DFT results

| compound | space group | system | functional | work function [eV] | lab value |
|---|---|---|---|---|---|
| SnZr3 | Cmcm, #63 | (010)-oriented surface | r²SCAN | 3.7 | - |
| O2SbY2 | I4/mmm, #139 | (105)-oriented surface | r²SCAN | 4.0 | - |
| BaPt5 | P6/mmm | (21-30) surface | r²SCAN | 3.8 | - |
| AgTiV5W3 | P4/nmm, #129 | (001)-oriented surface | r²SCAN | 4.2 | - |
| B2V | I4_1/amd, #141 | (110)-oriented surface | r²SCAN | 4.6 | B2V (P6/mmm): work function = 3.95 eV (Richardson work function, thermionic emission) |
| B2C2Mg | P-31m, #162 | (0001)-oriented surface | GGA-PBEsol | 3.3 | - |
| N3YZr2 | P-3m1, #164 | (10-13)-oriented surface | r²SCAN | 2.4 | - |
| Pt3RhSb4 | P2/m, #10 | (011)-oriented surface | r²SCAN | 4.6 | - |
| GeInLa2RbTe2 | P6_3/mmc, #194 | (11-20)-oriented surface | r²SCAN+rVV10 | 3.4 | - |
| La4Cu2Te3 | C2/m | (112) surface | r²SCAN | 3.1 | - |
| F6LiNi | R-3, #148 | (11-26)-oriented surface | r²SCAN+U+rVV10 | 9.1 | - |
| Ge2Os | C2/m, #12 | (111)-oriented surface | r²SCAN+rVV10 | 4.9 | - |
| C2NRe6 | Cmcm, #63 | (313)-oriented surface | r²SCAN | 4.9 | - |
| Ru3Zn2 | P-3m1 | (0001) surface | r²SCAN | 4.5 | - |
| BaCaNi3Ge2 | Pmma | (001) surface, no spin | r²SCAN | 2.2 | - |
| N4ReTi2 | P4/nmm, #129 | (100)-oriented surface | GGA-PBEsol | 3.9 | - |
| CaN2W | P-6m2, #187 | (0001)-oriented surface | r²SCAN | 3.0 | - |
| As2Pd2Sr | P4/mmm, #123 | (102)-oriented surface | r²SCAN | 3.9 | - |
| MnCo3Al4 | R-3m | (0001) surface | r²SCAN | 3.9 | - |
| BPd6 | C2/c, #15 | (13-3)-oriented surface | r²SCAN+rVV10 | 5.1 | - |
| MnPd2 | Pnma, #62 | (001)-oriented surface | r²SCAN | 4.2 | - |
| B3V | P6_3/mmc, #194 | (10-13)-oriented surface | r²SCAN | 5.0 | - |
| Co2NiTi | P4/mmm, #123 | (111)-oriented surface | r²SCAN | 4.7 | - |
| Co2FeSi3 | P2_12_12_1, #19 | (011)-oriented surface | r²SCAN | 5.1 | - |
| CaGe3Ni | I4mm, #107 | (110)-oriented surface, nonmagnetic calculation | r²SCAN | 4.0 | - |
| BeGe2Pt4Si | P2_1, #4 | (20-1)-oriented surface | GGA-PBEsol | 4.9 | - |
| PtAl3 | Cmcm | (130) surface | r²SCAN | 4.4 | - |
| BeGa2Ir3 | P4mm, #99 | (110)-oriented surface | r²SCAN | 5.1 | - |
| AlPt5Zr | P4/mmm, #123 | (001)-oriented surface | GGA-PBEsol | 4.6 | - |
| Ga2La2Pd3 | Cmcm, #63 | (010)-oriented surface | r²SCAN | 3.6 | - |
| CsLi3Ba4Sb3 | P-6m2 | (0001) surface | r²SCAN+rVV10 | 1.8 | - |
| ZrNi4In | F-43m | (100) surface | r²SCAN | 3.8 | - |